r²SCAN + T-matrix and Boltzmann transport run on GaAs (gallium(III) arsenide), aluminum at an interstitial site (Al_i), charge state +1, free-carrier scattering neglected, defect concentration 1 × 10²⁰ cm⁻³ (remark: this method missed its lab check on dopants that give free carriers; the defect's scattering is probably a little low) finished: reduction in lattice thermal conductivity at 300 K = 47 %, extra thermal resistivity at T = 300 K = 21 m K/kW
collision theory for hard spheres 5 Å across run on gas-phase insertion TiCpCl3 + SiH2 → Ti(SiH2Cl)CpCl2 (remark: not checked against measurements; no saddle was found, and the real rate may be far lower; may be far slower at low pressure) finished: upper bound on log10(k∞/cm³ molecule⁻¹ s⁻¹) at 100 °C = -9.4, upper bound on log10(k∞/cm³ molecule⁻¹ s⁻¹) at 200 °C = -9.3, upper bound on log10(k∞/cm³ molecule⁻¹ s⁻¹) at 300 °C = -9.3, upper bound on log10(k∞/cm³ molecule⁻¹ s⁻¹) at 400 °C = -9.2
HSE06 on r²SCAN geometries run on amorphous InGaZnO4, O atom (bonded to 2 Ga and 2 Zn; 3.54 Å from the defect) at an O vacancy (charge +2; the missing O was bonded to 2 In, 1 Ga and 1 Zn; nearest metals In at 2.3 Å, Zn at 2.4 Å, In at 2.5 Å, Ga at 2.8 Å and Zn at 3.3 Å) (remark: such values missed their lab check; a learned potential made the glass) finished: C_Q (e²qQ/h) of ¹⁷O = 4.25 MHz
optB88-vdW//rev-vdW-DF2 run on WCl6/W(110) (remark: the same calculation in rev-vdW-DF2 missed its lab check on binding energies; some starts fell apart, so it may be short-lived) finished: G_ads (harmonic), 10 Pa, 200 °C = -1.97 eV, G_ads (harmonic), 10 Pa, 300 °C = -1.73 eV, G_ads (harmonic), 10 Pa, 400 °C = -1.50 eV
r²SCAN ΔSCF on r²SCAN+rVV10 geometries run on adsorbate-free Mo (110) facet, C atom (in C4H10AlO; bonded to 3 H and C; 2.8 Å above the adsorbate-free surface's top heavy atom) of reacted AlMe2(OiPr) (split into C4H10AlO (on Mo) and CH3 (on Mo)), adsorbate coverage of 0.89 per nm² (remark: not checked against measurements; other products may be lower) finished: core-level C 1s binding-energy shift (relative to C bonded to 3 H and C in gaseous AlMe2(OiPr), after adding the adsorbate-free surface's work function) = -0.88 eV, initial-state part of the C 1s shift (relative to C bonded to 3 H and C in gaseous AlMe2(OiPr), after adding the adsorbate-free surface's work function) = 1.92 eV, final-state (screening) part of the C 1s shift (relative to C bonded to 3 H and C in gaseous AlMe2(OiPr), after adding the adsorbate-free surface's work function) = -2.80 eV
B2GP-PLYP-D3(BJ)//ωB97X-D3(BJ) run on gas-phase dissociative electron attachment e⁻ + Si(allyl)Cl3 → Si(allyl)Cl2⁻ (rearranged) + Cl (remark: not checked against measurements) finished: reaction threshold energy from thermochemistry at 0 K = 2.41 eV
PBEsol run on Hf0.5Zr0.5O2:Ca (3.12 cat%) in the monoclinic P21/c phase with compensating V_O on 1.56% of sites, epitaxial constraint: polar phase (001), biaxial strain -3%, orientation of lowest energy for this phase, 1 SQS, Zr16Hf15CaO63 (remark: not checked against measurements) finished: direction-averaged clamped-strain static permittivity = 18.1, zero-frequency out-of-plane permittivity, strain-clamped, with the long axis along the film normal and an in-plane twofold axis = 15.6, average ion-clamped dielectric constant ε∞ = 5.12, smallest principal value of εr^S (static) = 15.4, intermediate principal component of the static permittivity tensor (clamped) = 18.9, largest principal static dielectric constant at fixed strain = 19.9
transition-state theory on optB88-vdW//r²SCAN+rVV10 run on methylated amorphous SiO2 (a model of SiOCH), with 2.8 Si-CH3 and 1.4 OH per nm², reaction O-H* + Ru(EtCp)2 → O-Ru(EtCp)* + EtCpH (Ru(EtCp)2 = bis(ethylcyclopentadienyl)ruthenium) at a full inhibitor layer of 1,3-dimethylimidazol-2-ylidene (bound by IMe + H* → C5H9N2*; 0.7 per nm²), 1.45 nm² cell, gas at 10 Pa (remark: not checked against measurements; one patch of a glass that a learned potential made; the slab may have a lower form; with estimated vibrations) finished: Arrhenius activation energy referenced to the adsorbed state at 250 °C = 2.08 eV, log10 of the first-order rate constant for reaction of the adsorbed species, in s⁻¹, at 250 °C = -6.8, lg(k_rev/s⁻¹), T = 250 °C = 6.1, Arrhenius-form activation energy for release of the gaseous product from the surface at 250 °C = 1.50 eV, decadic logarithm of the rate constant for release of the gaseous product from the surface in s⁻¹ at 250 °C = 4.8, lg of the reactive collision probability at the surface at 250 °C = -16.3
LAK on r²SCAN geometries run on Ga2O3 with an amorphous structure, Ga atom (bonded to 4 O at 1.80 to 1.89 Å) (the lower in coupling of 2 such), undefected host, quenched structure no. 3 (remark: such values missed their lab check; a learned potential made the glass) finished: ⁷¹Ga quadrupole coupling C_Q (eQV_zz/h) = -18.8 MHz
r²SCAN+rVV10 run on (benzene)(1,3-cyclohexadiene)ruthenium adsorbed on TiN(111), with a full layer of O in the places of the next N, and H on one O in three, adsorbed as the whole molecule, 1.08 per square nanometre (remark: an idealized termination) finished: sum of the net atomic Bader charges over the adsorbate = 0.04 e, adsorbate-induced work-function shift, Δφ = 0.03 eV
PBEsol run on wurtzite Al0.67Sc0.33N with O on 12.5% of the anion sites and compensating vacancies on 4.17% of the cation sites, stress-free, one quasi-random Al30Sc16N42O6 cell finished: stiffened longitudinal acoustic velocity along c = 8.15 km/s
HSE06 ΔSCF on r²SCAN geometries run on amorphous indium gallium zinc oxide with an atomic ratio of In:Ga:Zn = 4:1:1, O atom (neighbours In at 2.17 Å (which has 6 O), In at 2.20 Å (6 O), In at 2.22 Å (5 O), In at 2.35 Å (6 O); 3.88 Å from the defect) at an O vacancy holding one H (charge +1; as H on metal; the missing O was bonded to 4 In; nearest metals In at 2.0 Å, In at 2.1 Å, In at 2.2 Å, In at 2.8 Å and In at 3.7 Å) (remark: not checked against measurements; a learned potential made the glass; without the cell's charged background, about 0.2 eV higher per unit of positive charge) finished: O 1s core-level binding energy shift relative to the O average in the defect-free film = 0.01 eV
scalar-relativistic LDA run on an isolated pair of neutral P and Cd atoms, lowest electronic state found, relative to the separate atoms (remark: not checked against measurements) finished: interaction energy ΔE_int at 2 Å = 0.224 eV, interaction energy ΔE_int at 2.2 Å = -0.465 eV, interaction energy ΔE_int at 2.4 Å = -0.606 eV, interaction energy ΔE_int at 2.6 Å = -0.678 eV
r²SCAN+rVV10//rev-vdW-DF2 run on *SiHOH → *SiOH + *H on Mo5Si3(110) (Si-terminated) (remark: the same calculation in rev-vdW-DF2 missed its lab check; the barrier may be too low, as DFT didn't follow the whole path) finished: activation barrier relative to the adsorbed reactant = 0.39 eV
r²SCAN on r²SCAN+rVV10 geometries run on a-SiBCN containing 8 at.% H (Si28B24N54C8H10 cell), one N2 molecule, at one cell's bottleneck, in a ring of 3 Si, 4 B, 1 C and 6 N atoms, centred 1.4 Å from the nearest atom of the undisturbed glass, closest contact N to H 1.91 Å (remark: not checked against measurements; the glass is a bond-switching model; for the intact gas, which may also react with the glass) finished: permeation barrier (highest point on the lowest-barrier path through the glass, relative to the free gas) = 2.26 eV, diffusion barrier (highest point on the lowest-barrier path through the glass, relative to the lowest-energy site) = 2.38 eV
r²SCAN with HSE06 band edges run on HfZrO4 (HZO) [P-1, triclinic], chromium on the zirconium site (Cr_Zr), ordered alloy (remark: less sure for a partly filled d or f shell; the host's gap may be too narrow; this method missed its lab check) finished: double donor level (2+/1+) above Ev = 0.84 eV, double donor level (2+/1+) below Ec = 4.54 eV, donor level (1+/0) above Ev = 1.22 eV, donor level (1+/0) below Ec = 4.16 eV, acceptor level (0/1-) above Ev = 1.84 eV, acceptor level (0/1-) below Ec = 3.54 eV